First-principles data

- BaAl2ZrO6 (space group P21/c), +2.4% biaxial strain in the (001) plane, other dimensions held: DFT-PBEsol (remark: doubtful) mh* (harmonic average over directions) 1.721 m0
- LaZrN₂ (space group R3̄m), biaxially strained by +0.75% in the (0001) plane: rev-vdW-DF2 mean atomic volume 14.7 Å³ per atom
- Mg₂CdI₆ (space group C2/m), pressurized to 2 GPa: rMS-RPBEl (remark: doubtful) mh* (harmonic average over directions) 0.890 m0
- Gd₄Fe₃ReSi₄ (space group I4̄2m): DFT-PBEsol mean atomic volume 18.0 Å³ per atom
- CoPd₂Zn (space group P4mm): hybrid DFT (HSE06) DOS near EF (about ±0.2 eV) 0.394 states/eV per atom, spin polarization near the Fermi level -41.06 %, max. atomic spin moment ms 2.246 Bohr magnetons
- carbon dioxide (space group P4₂/mnm): SCAN0 computed bandgap energy 9.46 eV
- HfSTe (space group R-3m), at 8 GPa: r²SCAN+rVV10 mean atomic volume 22.9 Å³ per atom
- NiTi austenite: DFT-PBEsol K0 179 GPa [experiment: bulk modulus = 140 GPa (B2)]